| compound | symmetry | case | theory | remark | result |
|---|---|---|---|---|---|
| wurtzite GaN | P63mc | Mn on Ga's site next to a vacancy of N, charge 0, spin 5/2, about Cs symmetry, nucleus: Ga with 4 N at 1.92 to 1.96 Å, 3.18 Å from the atom with the most spin, mean of 2 alike | hybrid DFT (HSE06) | the isotropic part lacks core polarization | principal ⁶⁹Ga hyperfine value (smallest in size) 7.79 MHz; principal ⁶⁹Ga hyperfine value (middle in size) 8.40 MHz; principal ⁶⁹Ga hyperfine value (largest in size) 10.2 MHz |
| MoSi2 | No. 139 | beryllium diffusion by exchange with a vacancy, Si-site species + V_Si pair, chemical-potential range cut off by elemental precipitation or spontaneous vacancies, stability against other compounds not imposed | optB86b-vdW on r2SCAN geometries | the same calculation in r2SCAN missed its lab check; may not be converged with the cell's size; diffusion in real samples may be far faster | activation energy of diffusion with equilibrium vacancies (Mo-rich) 2.55 eV; activation energy of diffusion with equilibrium vacancies (Si-rich) 3.24 eV |
| the reactant complex of the gas-phase protolysis Ta(OH)3Br2 + H2O → Ta(OH)4Br + HBr | - | singlet | ωB97X-D3(BJ) | - | H-Br distance (bond that the reaction forms) 2.54 Å; H-Br Mayer bond order (bond that the reaction forms) 0.03 |
| a-Ta72Al18N10 | - | structure obtained by quenching the liquid | DFT (PBEsol) | a learned potential made the glass | density of states at the Fermi level 0.64 states/(eV atom) |
| TiC | No. 225 | dissolved Ca, element-rich limits at μi = μi(pure element) or where a vacancy formation energy reaches zero, other compounds neglected | PBEsol on r2SCAN geometries | the same calculation in r2SCAN missed its lab check; this route is in doubt | equilibrium activation energy of diffusion by Ti vacancies, from its most stable site (Ti-rich) 7.42 eV; equilibrium activation energy of diffusion by Ti vacancies, from its most stable site (C-rich) 6.75 eV |
| single Mg atom adsorbed at a close-packed step of W(110) | - | - | RPBE | - | energy at the step's foot relative to the terrace -0.519 eV |
| [Au(C3H4N2)(H2O)3]³⁺(aq) + C3H4N2(aq) ⇌ [Au(C3H4N2)2(H2O)2]³⁺(aq) + H2O | - | ligand, in any protonation state: imidazole | LC-ωPBE-D3(BJ)/SMD//B3LYP-D4 with no outer waters | the same calculation in ωB97M-V/SMD missed its lab check; the method's mean absolute error on like measurements is 10.4 log units | log10 of the binding constant at 25 °C 21.7 |
| InAs (F-43m) with 6.25% of the As atoms replaced by N (1.1×10²¹ cm⁻³) | - | without spin-orbit coupling, r2SCAN+rVV10 cell size and shape kept as before doping, periodically spaced neutral dopants | DFT (r2SCAN) | not checked against measurements | computed band gap of the undoped host 0.134 eV |
| N on O's site with added H near the interface of amorphous SiO2 on amorphous InGaZnO4 | - | 6.5 Å into the amorphous InGaZnO4 from interface 1 | DFT (r2SCAN) | one site in one model; a metastable level in HSE06; the glass itself may hold the carrier; the same calculation in HSE06 missed its lab check | transition level above valence band of amorphous InGaZnO4 (+1/0) 0.22 eV |
| reaction [Zn(H2O)6]²⁺ + C7H4O3²⁻ ⇌ [Zn(C7H4O3)(H2O)4] + 2 H2O in aqueous solution | - | ligand, in any protonation state: salicylate | LC-ωPBE-D3(BJ)/SMD//B3LYP-D4 with no outer waters | the same calculation in ωB97M-V/SMD missed its lab check; the method's mean absolute error on like measurements is 10.4 log units | log10 of the binding constant at 25 °C 18.7 |
| anatase TiO2 | - | nitrogen incorporated on the oxygen sublattice, spin magnetic moments of 1 and 0 μB in charge states 0 and -1, respectively | HISS | one charge is never the lowest (negative U) | mass-weighted displacement ΔQ between the charge states (0/-1) 1.71 amu^½ Å; largest displacement of an atom between the charge states (0/-1) 0.13 Å |
| amorphous HfO2 with 6.7 F per nm² | - | C atom (bonded to H and 3 F) of intact adsorbed CHF3, coverage 0.84 per nm² | HSE06 ΔSCF on r2SCAN+rVV10 geometries | not checked against measurements; one small patch, and a learned potential made the glass; the surface is metastable, as it has a lower form; less sure, as electrons probably drifted into a level that the hole pulls down | core-level C 1s binding-energy shift (relative to C bonded to H and 3 F in gaseous CHF3) -0.48 eV |
| reaction NiCl2* → NiCl* + Cl* on Ni-terminated δ-Ni2Si(100) (axes b < a < c) precovered with 13.4 Si per nm² | - | simulation cell of 1.05 nm² in the surface plane | harmonic transition-state theory on rev-vdW-DF2 | this method missed its lab check on clean surfaces' barriers; the surface itself rearranges; the saddle is mainly another motion than the bond's breaking | log10 of the backward rate constant in s⁻¹ (300 °C, per site at unit coverages) 5.3 |
| α-In2Se3-type monolayer of In2S2Se (S-In-S-In-Se from the bottom) | - | polar AbBaC arrangement on the lattice of the polar form, which has its tetrahedrally coordinated metal below | DFT-LDA | not checked against measurements | energy relative to the polar form 8.27 meV per 5-atom cell |
| monoclinic ZrO2 | P21/c | Al on Zr's site next to Ga on Zr's site, charge -2, atom: Ga with 5 O at 1.92 to 2.06 Å, part of the defect | r2SCAN ΔSCF | such values missed their lab check, which had only other elements | core-level Ga 2p binding-energy shift (relative to Ga on Zr's site at charge -1) -0.12 eV; initial-state part of the Ga 2p shift (relative to Ga on Zr's site at charge -1) -0.12 eV; final-state (screening) part of the Ga 2p shift (relative to Ga on Zr's site at charge -1) 0.00 eV |
| unmodified RuO2 (110) surface | - | ordered monolayer of the amine C4H11N (R-NH2 → RNH2*, R = butyl), 5.1 molecules/nm², 2 per cell | rev-vdW-DF2 | not checked against measurements; r2SCAN+rVV10's magnetism here may be an artefact; without spin, though the layer may be magnetic | reaction energy per molecule (from the uncoated surface and the gas, negative if favourable) -1.68 eV; reaction energy per area (from the uncoated surface and the gas, negative if favourable) -8.6 eV/nm² |
| adsorbed tin cluster of 4 atoms on clean ZrN(100) | - | lowest-energy isomer identified, without surface reaction | DFT (PBEsol) | the same calculation in r2SCAN+rVV10 missed its lab check; the program warned about an electronic state | binding energy per atom against free atoms (positive if bound) 3.69 eV |
| unmodified RuAl (110) surface | - | ordered monolayer of the amine C10H6F17N (R-NH2 → RNH2*, R = 1H,1H,2H,2H-perfluorodecyl) | r2SCAN+rVV10 on rev-vdW-DF2 geometries | not checked against measurements; r2SCAN+rVV10's magnetism here may be an artefact; a small difference, which magnifies errors | reaction energy per added molecule (on going from 2.28 to 2.66 per nm², negative if favourable) -1.4 eV; reaction energy per added molecule (on going from 2.66 to 3.19 per nm², negative if favourable) -2.3 eV |
| gas-phase ion-pair formation e⁻ + Ta(NtBu)(OH) → Ta(OH)⁻ + NtBu⁺ (rearranged) + e⁻ | - | - | CCSD(T)//ωB97X-D3(BJ) | not checked against measurements | thermochemical threshold energy at 0 K 11.91 eV |
| As dangling bond backed by two Ga and one As, near the Al2O3/As-terminated GaAs(001) interface | - | 1.6 Å into the GaAs from interface 2, the lower As-terminated (001) face of GaAs against Al2O3, total charge 0, reaction: As• + NH3 → As-NH2 + H | hybrid DFT (HSE06) | one path at one site in one model; the released atom ends up bonded, not free; an end point may not be fully relaxed; the path dips below its start; the reactants have a lower arrangement; not checked against measurements | reaction energy (final less initial state) -0.58 eV |
| reaction Cu(P(CH3)3)(acac)* → Cu(CH3C(O)CHC(CH2)O)(P(CH3)3)* + H* on Al/Cu-terminated η2-CuAl(001) (axes b < c < a) | - | acac: acetylacetonate | harmonic transition-state theory on r2SCAN+rVV10//rev-vdW-DF2 | the same calculation in rev-vdW-DF2 missed its lab check on barriers; a bond is so stretched that an adsorbate may be little more than its pieces | log10 of the backward rate constant in s⁻¹ (300 °C, per site at unit coverages) 1.2 |
| bond cleavage in HCOOH* yielding CHOH* and O* on the (211) facet of Rh after preadsorption of 1.7 C5H4Et per nm² | - | simulation cell of 1.78 nm² in the surface plane | optB88-vdW//rev-vdW-DF2 | the same calculation in rev-vdW-DF2 missed its lab check on clean surfaces' barriers; any barrier to entering the layer is left out | energy of the transition state relative to the gas-phase reactant -0.22 eV |
| SiO2 on Si(110) | - | Si atom (bonded to 1 O at 1.62 Å and 3 Si at 2.33 to 2.34 Å; bonded to the added O; 9.0 Å into the Si from the interface) at interstitial O (charge 0; 7.9 Å into the Si from the interface) in a stack | HSE06 ΔSCF | atoms' shifts narrowly missed their lab check; one small model of the interface; the frozen core made Si's shifts 12% too large in test molecules | core-level Si 2p binding-energy shift (relative to the mean line inside the Si without the defect) 0.58 eV |
| a-In–Ga–Zn–O with cation ratio In:Ga:Zn = 5:1:3 | - | O atom (bonded to 1 In, 1 Ga and 2 Zn at 1.87 to 2.24 Å), pristine, quenched model 6 | r2SCAN with semicore states | such values missed their lab check; a learned potential made the glass | quadrupole coupling C_Q of ¹⁷O -1.96 MHz |
| H-covered Ge(110) with one adatom bound to each topmost Ge | - | etch step (*Ge)GeF3 + H2O(g) → *GeH + GeF3(OH)(g) (H2O breaking the last Ge-Ge back bond; once the site has reacted with 2 HF), periodic slab with a lateral area of 1.36 nm² | HSE06-D3(BJ)//r2SCAN+rVV10 | its k-points omit Γ, so the gap may be too wide | computed gap of the thin slab with its surface states (before the step) 2.14 eV; highest occupied level of the slab (before the step, relative to vacuum) -5.64 eV; lowest unoccupied level of the slab (before the step, relative to vacuum) -3.50 eV |
| a-InZnO (In:Zn = 1:2) | - | H atom (neighbours Zn at 1.64 Å (which has 3 O), Zn at 1.73 Å (3 O); nearest O at 2.56 and 2.69 Å) at an O vacancy with one H 3.9 Å away (charge -1; as H on metal; the missing O was bonded to 1 In and 3 Zn; the metals nearest to the vacant site are In at 1.7 Å, Zn at 1.8 Å, In at 2.4 Å, In at 2.5 Å and Zn at 3.2 Å) | HSE06 on r2SCAN geometries | such values missed their lab check, which had only other elements; a learned potential made the glass; it may ionize in a larger cell; metals trap two of the electrons, and in HSE06 such forms are almost never as stable as charge +1; includes a lasting rearrangement of the glass; the sign means little, as η is near 1 | quadrupole coupling C_Q of ²H 0.044 MHz; field-gradient asymmetry η 0.95 |
| wurtzite CdSe (P6₃mc) with an Br-for-Se substitution of 6.25%, 1.1×10²¹ per cm³ | - | without spin-orbit coupling, r2SCAN+rVV10 cell size and shape kept as before doping, periodically spaced neutral dopants | DFT (r2SCAN) | the same calculation in HSE06 missed its lab check | rise of the absorption edge (undoped host with as many electrons in rigid bands) 1.556 eV; optical effective mass (undoped host with as many electrons in rigid bands) 0.470 m_e; unscreened plasma energy (undoped host with as many electrons in rigid bands) 1.80 eV |
| monoclinic HfO2(010) between W(110) electrodes | - | O atom (bonded to 4 Hf at 2.15 to 2.74 Å; 2.0 Å from the defect's centre; 3.9 Å into the monoclinic HfO2(010) from the electrode's outer plane) at an O vacancy (4.4 Å into the monoclinic HfO2(010) from the electrode's outer plane) in a stack | LAK ΔSCF on r2SCAN geometries | atoms' shifts narrowly missed their lab check; one small model of the interface; a lower structure may be missing; the oxide's binding energies are probably too high | core-level O 1s binding energy (from the Fermi level, calibrated to one measured line) 531.32 eV |
| N DB with two Si back bonds near the Si3N4/(001) Si interface | - | 3.0 Å into the amorphous Si3N4 from interface 1, total charge 0, reaction: N-H + H′2 → N-H′ + HH′ | r2SCAN+rVV10 | one path at one site in one model; not checked against measurements | energy of the initial state relative to the neutral passivated site alone and H2 in the gas 0.22 eV; energy of the transition state relative to the neutral passivated site alone and H2 in the gas 2.22 eV |
| amorphous In-Ga-Zn oxide (In:Ga:Zn = 3:1:1) | - | O atom (bonded to 3 In and 1 Zn; 2.82 Å from the defect) at an O vacancy (charge 0; the missing O was bonded to 2 In and 2 Zn; nearest metals In at 1.6 Å, In at 1.8 Å, Zn at 2.3 Å, Zn at 2.5 Å and Zn at 3.2 Å) | HSE06 on r2SCAN geometries | such values missed their lab check; a learned potential made the glass; includes a lasting rearrangement of the glass | quadrupole coupling C_Q of ¹⁷O -3.15 MHz |
| TaN | No. 187 | platinum diffusion by exchange with a vacancy, N-site substitutional–vacancy pair, vacancy also on the N site | DFT (r2SCAN) | not checked against measurements; an upper bound; activation energies built on it missed their lab check | migration barrier (within the (001) plane) 4.47 eV; upper bound on the migration barrier (in all three dimensions) 4.53 eV; top of the highest hop in which the guest moves (above the lowest guest-vacancy pair) 1.18 eV |
| beta-Ga2O3 | - | selenium incorporated on the oxygen sublattice, 3-coordinate O site, mean O–Ga bond length 1.91 Å, spin-only moments 1 μB (charge +3) and 0 μB (charge +2) | hybrid DFT (HSE06) | one charge is never the lowest (negative U); such barriers missed their lab check, and real ones can be far lower | classical capture barrier from the configuration-coordinate curves (electron capture at charge +3) 0.81 eV; Marcus capture barrier (electron capture at charge +3) 1.13 eV |